Computed values

Q: What does optB88-vdW give for Be2CdZn2Se5 [No. 160]?
A: The formation energy from the elements is -0.69 eV/atom.

Task: estimate the r2SCAN meta-GGA result for Sc2RhZn [P4/mmm].
Answer: formation energy from the elements -0.75 eV/atom

Q: What does GGA-PBEsol give for CdHg5S2Se4 [P1]?
A: The formation energy from the elements is -0.27 eV/atom.

Task: estimate the DFT-LDA result for Zr2Ni2Si [No. 71] (remark: doubtful: it includes the strain energy of another functional's geometry).
Answer: formation energy from the elements -0.69 eV/atom

Task: estimate the DFT-LDA result for ZnAl2SnN4 [Pm].
Answer: formation energy from the elements -0.90 eV/atom

Task: estimate the AM05 result for RhCu2 [No. 227] (remark: doubtful: it includes the strain energy of another functional's geometry).
Answer: formation energy from the elements 0.14 eV/atom

Q: What does PET-OMat-S (machine-learned potential) give for Ca4N2ClI [R-3m]?
A: The formation energy from the elements is -1.45 eV/atom.

Task: estimate the HSE06 hybrid DFT result for ZrV5W2 [No. 139].
Answer: formation energy from the elements 0.13 eV/atom

Task: estimate the r2SCAN meta-GGA result for K2H2S [I4/mmm].
Answer: formation energy from the elements -0.76 eV/atom

Task: estimate the PET-OMat-S (machine-learned potential) result for Zr2CN [No. 51].
Answer: formation energy from the elements -1.28 eV/atom

Task: estimate the r2SCAN meta-GGA result for BAl2PAs2 [No. 71].
Answer: formation energy from the elements 0.24 eV/atom

Task: estimate the optB86b-vdW result for SrCdSi [P63/mmc].
Answer: formation energy from the elements -0.40 eV/atom

Task: estimate the HSE06 hybrid DFT result for In3Al2AsSb4 [No. 160].
Answer: formation energy from the elements -0.27 eV/atom

Q: What does MACE-MPA-0 (machine-learned potential) give for ZrNbAl4 [No. 216]?
A: The formation energy from the elements is -0.41 eV/atom.

Q: What does HSE06 hybrid DFT give for BaLaAuTe3 [No. 63]?
A: The formation energy from the elements is -1.53 eV/atom.

Q: What does rVV10 give for La2CF2 [No. 164]?
A: The formation energy from the elements is -2.43 eV/atom.